Calculated properties

PrMoO4 in C2/c | r2SCAN+U | formation energy -2.82 eV per atom
orthorhombic Zr3P2 in Pnma, #62 | r2SCAN meta-GGA | L* (CIELAB colour) 74 | CIE 1976 a* coordinate 4 | b* (CIELAB color) 5 | C*_ab 6
monoclinic Na3Ba2NpO6 in C2/m, #12 | r2SCAN meta-GGA | J_s 0.11 T
rhombohedral NaSr3IrO6 in R-3c, #167 | r2SCAN meta-GGA | d_NN(Ir–O) 1.99 Å | d_NN(Na–O) 2.37 Å | d_NN(Sr–O) 2.53 Å
rhombohedral GaAlCr2O6 in R3, #146 | r2SCAN+U | rigidity modulus 125 GPa | elastic modulus (E) 319 GPa | ν 0.28 | density 5.22 g/cm3 | B 238 GPa | universal anisotropy 0.02
rhombohedral Ru3Se8 in R-3, #148 | r2SCAN meta-GGA | C15 -1.3 GPa
monoclinic La5Ga2Sn5 in C2/m, #12 | r2SCAN meta-GGA | ħω_p 2.18 eV | root mean square (RMS) electron velocity on the Fermi surface 3.41 ×10⁵ m/s | figure of merit ρ_0λ 37.9 ×10⁻¹⁶ Ω m² | plasma frequency along the direction where it is lowest 1.99 eV | plasma frequency along the direction where it is highest 2.35 eV | figure of merit ρλ along the optimal transport axis 33.0 ×10⁻¹⁶ Ω m²
orthorhombic Cs2MgSiS4 in Fddd, #70 | r2SCAN+rVV10 | E_above_hull 27 meV/atom | E_coh 3.98 eV per atom | density 3.03 g/cm3
YTi2Pd9 in P4/mmm | r2SCAN meta-GGA | ħω_p 3.26 eV | root mean square (RMS) electron velocity on the Fermi surface 6.69 ×10⁵ m/s | figure of merit ρ_0λ 32.5 ×10⁻¹⁶ Ω m² | plasma frequency along the direction where it is lowest 3.18 eV | plasma frequency along the direction where it is highest 3.29 eV | figure of merit ρλ along the optimal transport axis 30.9 ×10⁻¹⁶ Ω m²
triclinic C18H26N2O20Yb2 in P-1, #2 | r2SCAN+rVV10 | formation energy -0.92 eV per atom
tetragonal NbPd9Zn2 in P4/mmm, #123 | r2SCAN meta-GGA | C_abs/V of a small sphere in water (400–700 nm) 12 μm²/μm³ | C_abs/V of a small sphere in water (700–1350 nm) 3.6 μm²/μm³
tetragonal Y2Pd3AuSi4 in P-4m2, #115 | r2SCAN meta-GGA | ε_1 at 633 nm -3.3 | Im(ε) at 633 nm 12
orthorhombic FrHgPo in Immm, #71 | r2SCAN+rVV10 | c-axis hole mass m_h,c 0.062 mₑ | hole eff. mass (a direction) 0.91 mₑ | b-axis hole mass m_h,b 16 mₑ
lammerite-beta (copper(II) orthoarsenate) | r2SCAN meta-GGA | b-axis hole mass m_h,b 4.0 mₑ | c-axis hole mass m_h,c 4.4 mₑ
monoclinic Ti3InN in C2/m, #12 | r2SCAN meta-GGA | unscreened free-electron (Drude) plasma energy 2.35 eV | smallest principal Drude plasma energy ħω_p 2.06 eV | lowest plasmon energy 14.25 eV | α_s (opaque sample) 45 % | T_vis of a 10 nm film 23 % | spectral width of the indefinite-permittivity range 0.00 eV
monoclinic Y4CPS2 in P2/m, #10 | r2SCAN meta-GGA | bulk elastic modulus 100 GPa